Computed values

* C₂₁H₁₄N₂OS (space group P1̄, no. 2): r2SCAN+rVV10 shifted to the HSE06 gap absorption threshold for vertical transitions at α = 1 μm⁻¹ 3.63 eV, computed energy difference ΔE (absorption onset minus band gap) 0.04 eV, absorption threshold for vertical transitions at α = 10 μm⁻¹ 3.64 eV, absorption coefficient at 589 nm from direct transitions 0.00 per μm, theoretical maximum power conversion efficiency of a 0.5 μm thick solar cell from direct absorption 0.8 %
* Zn(IO₃)₂·2H₂O (space group P1̄, no. 2): r2SCAN+rVV10 shifted to the HSE06 gap absorption threshold for vertical transitions at α = 1 μm⁻¹ 5.22 eV, computed energy difference ΔE (absorption onset minus band gap) 0.45 eV, absorption threshold for vertical transitions at α = 10 μm⁻¹ 5.38 eV, absorption coefficient at 589 nm from direct transitions 0.00 per μm, theoretical maximum power conversion efficiency of a 0.5 μm thick solar cell from direct absorption 0.0 %
* ordered CsAuSe₀.₅S₀.₅ (space group Amm2, no. 38): r2SCAN+rVV10 shifted to the HSE06 gap absorption threshold for vertical transitions at α = 1 μm⁻¹ 2.99 eV, computed energy difference ΔE (absorption onset minus band gap) 0.33 eV, absorption threshold for vertical transitions at α = 10 μm⁻¹ 3.80 eV, absorption coefficient at 589 nm from direct transitions 0.00 per μm, theoretical maximum power conversion efficiency of a 0.5 μm thick solar cell from direct absorption 4.0 %
* GeBr2 (space group P21/c): r2SCAN+rVV10 shifted to the HSE06 gap absorption threshold for vertical transitions at α = 1 μm⁻¹ 3.67 eV, computed energy difference ΔE (absorption onset minus band gap) 0.21 eV, absorption threshold for vertical transitions at α = 10 μm⁻¹ 3.99 eV, absorption coefficient at 589 nm from direct transitions 0.00 per μm, theoretical maximum power conversion efficiency of a 0.5 μm thick solar cell from direct absorption 0.7 %
* Cd3Zn3(BO3)4 (space group R3): r2SCAN shifted to the HSE06 gap absorption threshold for vertical transitions at α = 1 μm⁻¹ 4.55 eV, computed energy difference ΔE (absorption onset minus band gap) 0.70 eV, absorption threshold for vertical transitions at α = 10 μm⁻¹ 5.88 eV, absorption coefficient at 589 nm from direct transitions 0.00 per μm, theoretical maximum power conversion efficiency of a 0.5 μm thick solar cell from direct absorption 0.0 %
* barium magnesium tetrafluoride (BaMgF₄) (space group Cmcm, no. 63): r2SCAN shifted to the HSE06 gap absorption threshold for vertical transitions at α = 1 μm⁻¹ 9.47 eV, computed energy difference ΔE (absorption onset minus band gap) 0.06 eV, absorption threshold for vertical transitions at α = 10 μm⁻¹ 10.14 eV, absorption coefficient at 589 nm from direct transitions 0.00 per μm, theoretical maximum power conversion efficiency of a 0.5 μm thick solar cell from direct absorption 0.0 %
* RbLi6NbO6 (space group R-3m): r2SCAN shifted to the HSE06 gap absorption threshold for vertical transitions at α = 1 μm⁻¹ 5.68 eV, computed energy difference ΔE (absorption onset minus band gap) 0.34 eV, absorption threshold for vertical transitions at α = 10 μm⁻¹ 5.77 eV, absorption coefficient at 589 nm from direct transitions 0.00 per μm, theoretical maximum power conversion efficiency of a 0.5 μm thick solar cell from direct absorption 0.0 %
* phosphorus dioxide fluoride (PO₂F) (space group P2₁2₁2₁, no. 19): r2SCAN+rVV10 shifted to the HSE06 gap absorption threshold for vertical transitions at α = 1 μm⁻¹ 7.89 eV, computed energy difference ΔE (absorption onset minus band gap) 0.19 eV, absorption threshold for vertical transitions at α = 10 μm⁻¹ 9.26 eV, absorption coefficient at 589 nm from direct transitions 0.00 per μm, theoretical maximum power conversion efficiency of a 0.5 μm thick solar cell from direct absorption 0.0 %
* Sc(OH)₂Cl (space group P2₁/m, no. 11): r2SCAN+rVV10 shifted to the HSE06 gap absorption threshold for vertical transitions at α = 1 μm⁻¹ 5.53 eV, computed energy difference ΔE (absorption onset minus band gap) 0.42 eV, absorption threshold for vertical transitions at α = 10 μm⁻¹ 6.34 eV, absorption coefficient at 589 nm from direct transitions 0.00 per μm, theoretical maximum power conversion efficiency of a 0.5 μm thick solar cell from direct absorption 0.0 %
* barium bisulfide (Ba(SH)₂) (space group P3̄m1, no. 164): r2SCAN+rVV10 shifted to the HSE06 gap absorption threshold for vertical transitions at α = 1 μm⁻¹ 4.68 eV, computed energy difference ΔE (absorption onset minus band gap) 0.45 eV, absorption threshold for vertical transitions at α = 10 μm⁻¹ 4.88 eV, absorption coefficient at 589 nm from direct transitions 0.00 per μm, theoretical maximum power conversion efficiency of a 0.5 μm thick solar cell from direct absorption 0.0 %
* C₄H₁₀CdN₆OS₂ (space group P2/c, no. 13): r2SCAN+rVV10 shifted to the HSE06 gap absorption threshold for vertical transitions at α = 1 μm⁻¹ 5.05 eV, computed energy difference ΔE (absorption onset minus band gap) 0.17 eV, absorption threshold for vertical transitions at α = 10 μm⁻¹ 5.18 eV, absorption coefficient at 589 nm from direct transitions 0.00 per μm, theoretical maximum power conversion efficiency of a 0.5 μm thick solar cell from direct absorption 0.0 %
* K₃CmSb₂O₆ (space group P3̄m1, no. 164): r2SCAN shifted to the HSE06 gap absorption threshold for vertical transitions at α = 1 μm⁻¹ 3.95 eV, computed energy difference ΔE (absorption onset minus band gap) 0.40 eV, absorption threshold for vertical transitions at α = 10 μm⁻¹ 4.18 eV, absorption coefficient at 589 nm from direct transitions 0.00 per μm, theoretical maximum power conversion efficiency of a 0.5 μm thick solar cell from direct absorption 0.0 %
* KGd(CO₃)F₂ (space group Fddd, no. 70): r2SCAN shifted to the HSE06 gap absorption threshold for vertical transitions at α = 1 μm⁻¹ 6.96 eV, computed energy difference ΔE (absorption onset minus band gap) 0.13 eV, absorption threshold for vertical transitions at α = 10 μm⁻¹ 8.22 eV, absorption coefficient at 589 nm from direct transitions 0.00 per μm, theoretical maximum power conversion efficiency of a 0.5 μm thick solar cell from direct absorption 0.0 %
* Ba₂MnPtO₆ (space group P3̄m1, no. 164): r2SCAN+U shifted to the HSE06 gap absorption threshold for vertical transitions at α = 1 μm⁻¹ 3.60 eV, computed energy difference ΔE (absorption onset minus band gap) 0.06 eV, absorption threshold for vertical transitions at α = 10 μm⁻¹ 4.07 eV, absorption coefficient at 589 nm from direct transitions 0.00 per μm, theoretical maximum power conversion efficiency of a 0.5 μm thick solar cell from direct absorption 0.9 %
* (C₄H₆O₆)(C₄H₄N₂) (space group P1, no. 1): r2SCAN+rVV10 shifted to the HSE06 gap absorption threshold for vertical transitions at α = 1 μm⁻¹ 4.52 eV, computed energy difference ΔE (absorption onset minus band gap) 0.15 eV, absorption threshold for vertical transitions at α = 10 μm⁻¹ 5.51 eV, absorption coefficient at 589 nm from direct transitions 0.00 per μm, theoretical maximum power conversion efficiency of a 0.5 μm thick solar cell from direct absorption 0.0 %
* ordered Cs₀.₅Li₀.₅YO₂ (space group Cmcm, no. 63): r2SCAN shifted to the HSE06 gap absorption threshold for vertical transitions at α = 1 μm⁻¹ 5.48 eV, computed energy difference ΔE (absorption onset minus band gap) 0.38 eV, absorption threshold for vertical transitions at α = 10 μm⁻¹ 5.94 eV, absorption coefficient at 589 nm from direct transitions 0.00 per μm, theoretical maximum power conversion efficiency of a 0.5 μm thick solar cell from direct absorption 0.0 %